Simulation summary

Ni8FeY3 (space group R-3m, No. 166) | DFT (r2SCAN) | magnetisation: 0.29 T | spin polarisation at Fermi level: -62 %
PbFeTe2O6 (space group C2/c, No. 15) | r2SCAN+U+rVV10 | magnetisation: 0.27 T
Ni3CoFe (space group Cmcm, No. 63) | DFT (r2SCAN) | magnetisation: 1.49 T | spin polarisation at Fermi level: -56 %
PdNi5 (space group Cmmm, No. 65) | DFT (r2SCAN) | magnetisation: 0.71 T | spin polarisation at Fermi level: -77 %
Al2Ga2CaSr (space group P-3m1, No. 164) | DFT (r2SCAN) | magnetisation: 0.011 T | spin polarisation at Fermi level: 61 %
VScLiCl6 (space group P-31c, No. 163) | r2SCAN+U | magnetisation: 0.18 T
Hf3NbMn4 (space group Pmmm) | DFT (r2SCAN) | magnetisation: 0.54 T | spin polarisation at Fermi level: -26 %
Al5CoCr (space group P4/mmm, No. 123) | DFT (r2SCAN) | magnetisation: 0.38 T | spin polarisation at Fermi level: 2 %